compound & case & functional & remark & 0 K dissociation energy [eV] \\
\hline
the gas-phase dissociation OPh⁻ → Ph + O⁻ & parent molecule: phenoxyl radical & ωB97M-V//ωB97X-D3(BJ) & not checked against measurements & 6.23 \\
gas-phase fragmentation of the TaCl$_{2}$Br$_{2}$⁻ anion to Cl⁻ and neutral TaClBr$_{2}$ & - & ωB97M-V//ωB97X-D3(BJ) & not checked against measurements; a ground state's spin is unsure & 2.94 \\
gas-phase fragmentation [Cu(OAc)$_{2}$]⁺ → [Cu(OAc)]⁺ + OAc & - & ωB97M-V//ωB97X-D3(BJ) & not checked against measurements & 2.86 \\
gas-phase dissociation PH(tBu)⁺ (rearranged) → PH⁺ + tBu & - & ωB97M-V//ωB97X-D3(BJ) & not checked against measurements & 5.89 \\
H-atom loss from the weakly bound gas-phase complex CF$_{3}$CH$_{2}$OH⁻ to give OCH$_{2}$CF$_{3}$⁻ & parent molecule: 2,2,2-trifluoroethanol & ωB97M-V//ωB97X-D3(BJ) & not checked against measurements; the ion is at best metastable & 1.69 \\
gas-phase release of a singly charged bromine cation from SeOBr$_{2}$⁺ to form SeOBr & - & ωB97M-V//ωB97X-D3(BJ) & not checked against measurements & 2.92 \\
the gas-phase dissociation SbFCl⁻ → SbCl + F⁻ & - & ωB97M-V//ωB97X-D3(BJ) & not checked against measurements; a ground state's spin is unsure & 2.67 \\
gas-phase fragmentation [MoOBr$_{4}$]⁺ (rearranged structure) → [MoOBr$_{3}$]⁺ + Br & - & ωB97M-V//ωB97X-D3(BJ) & not checked against measurements & 0.42 \\
splitting of a free, rearranged NiOBr⁺ ion into neutral NiBr and a singly charged oxygen cation & - & ωB97M-V//ωB97X-D3(BJ) & not checked against measurements; the double hybrid and the other functionals disagree & 7.11 \\
the gas-phase dissociation Si(NMe2)3(NEtMe)⁺ → Si(NMe2)3⁺ + NEtMe & - & ωB97M-V//ωB97X-D3(BJ) & not checked against measurements & 1.84 \\
the gas-phase dissociation CFClBr2⁻ → CClBr2⁻ + F & - & ωB97M-V//ωB97X-D3(BJ) & not checked against measurements & 3.57 \\
the gas-phase dissociation AlCl2(NHMe)⁻ → AlCl(NHMe)⁻ + Cl & - & ωB97M-V//ωB97X-D3(BJ) & not checked against measurements & 3.90 \\
gas-phase dissociation Mn(MeCp)⁺ → Mn + MeCp⁺ & - & ωB97M-V//ωB97X-D3(BJ) & not checked against measurements; unsure, as CCSD(T) disagrees; a ground state's spin is unsure & 3.57 \\
the gas-phase dissociation ZrCl(OH)3⁻ → ZrCl(OH)2⁻ + OH & - & ωB97M-V//ωB97X-D3(BJ) & not checked against measurements; the ion is at best metastable; a dipole-bound anion wouldn't show in this basis & 4.76 \\
gas-phase dissociation AuCl(PMe3)⁺ → AuCl + PMe3⁺ & - & ωB97M-V//ωB97X-D3(BJ) & not checked against measurements & 1.88 \\
gas-phase release of a singly charged fluorine cation from SnFBr$_{3}$⁺ to form SnBr$_{3}$ & - & ωB97M-V//ωB97X-D3(BJ) & not checked against measurements & 11.33 \\
gas-phase reaction NbI⁻ → Nb⁻ + I & - & ωB97M-V//ωB97X-D3(BJ) & not checked against measurements; includes a large, rough spin-orbit shift; a ground state's spin is unsure; an atom's spin-orbit lowering may be too small & 3.66 \\
F-atom loss from the weakly bound gas-phase complex CHFClBr⁻ to give CHClBr⁻ & - & ωB97M-V//ωB97X-D3(BJ) & not checked against measurements & 4.13 \\
gas-phase release of a singly charged chlorine cation from HfCl$_{4}$(OH$_{2}$)⁺ to form HfCl$_{3}$(OH$_{2}$) & - & ωB97M-V//ωB97X-D3(BJ) & not checked against measurements & 7.93 \\
gas-phase dissociation LaCl3(NHMe2)⁺ (in loosely held pieces) → LaCl3⁺ + HNMe2 & - & ωB97M-V//ωB97X-D3(BJ) & not checked against measurements & 2.71 \\
fragmentation of gaseous IrCl3(NH2)⁺ to IrCl2(NH2)⁺ and a neutral Cl atom & - & ωB97M-V//ωB97X-D3(BJ) & not checked against measurements & 1.95 \\
gas-phase dissociation AlMe(AsH3)⁺ → Al(AsH3) + CH3⁺ & - & ωB97M-V//ωB97X-D3(BJ) & not checked against measurements & 5.92 \\
gas-phase dissociation GaMe2(SiMe3)⁺ → GaMe(SiMe3) + CH3⁺ & - & ωB97M-V//ωB97X-D3(BJ) & not checked against measurements & 5.40 \\
gas-phase dissociation GeCl3(NEt2)⁺ → GeCl3⁺ + NEt2 & - & ωB97M-V//ωB97X-D3(BJ) & not checked against measurements; the ion is at best metastable & 3.27 \\
splitting of HfCl(NH$_{2}$)$_{3}$⁺ in vacuum into neutral HfCl(NH$_{2}$)$_{2}$ and the NH$_{2}$ cation & - & ωB97M-V//ωB97X-D3(BJ) & not checked against measurements & 6.96 \\
the gas-phase dissociation TiF4⁺ → TiF3⁺ + F & - & ωB97M-V//ωB97X-D3(BJ) & not checked against measurements & 0.66 \\
gas-phase dissociation Si(O)HMe⁺ → SiHMe⁺ + O & - & ωB97M-V//ωB97X-D3(BJ) & not checked against measurements; the ion is at best metastable & 4.84 \\
gas-phase dissociation RhCp(CO)(N2)⁻ (in loosely held pieces) → Rh(CO)(N2)⁻ + Cp & - & ωB97M-V//ωB97X-D3(BJ) & not checked against measurements; far from the other functionals & 2.51 \\
removal of one neutral oxygen atom from gaseous AlOF$_{2}$⁻ to leave AlF$_{2}$⁻ & - & ωB97M-V//ωB97X-D3(BJ) & not checked against measurements & 5.91 \\
removal of one neutral hydrogen atom from HN$_{3}$⁺ in vacuum to leave NNN⁺ & parent molecule: hydrazoic acid & ωB97M-V//ωB97X-D3(BJ) & not checked against measurements & 4.09 \\
the gas-phase dissociation RhCp(CO)(py)⁺ → RhCp(py) + CO⁺ & py: pyridine & ωB97M-V//ωB97X-D3(BJ) & not checked against measurements & 9.53 \\
gas-phase fragmentation [GeF$_{2}$(NH$_{2}$)$_{2}$]⁺ → [GeF$_{2}$(NH$_{2}$)]⁺ + NH$_{2}$ & - & ωB97M-V//ωB97X-D3(BJ) & not checked against measurements & 2.35 \\